| Crystal | Space group | Theory | Result |
|---|---|---|---|
| Hg<sub>2</sub>SiGeSe<sub>2</sub> | Pc | PBEsol | average distance from Ge to its 3 nearest neighbors 2.618 angstrom; average distance from Si to its 3 nearest neighbors 2.482 angstrom |
| PbSn<sub>2</sub>GeSe<sub>2</sub>Te<sub>2</sub> | Pm | r2SCAN+rVV10 | average distance from Ge to its 3 nearest neighbors 2.673 angstrom; average distance from Pb to its 3 nearest neighbors 2.961 angstrom |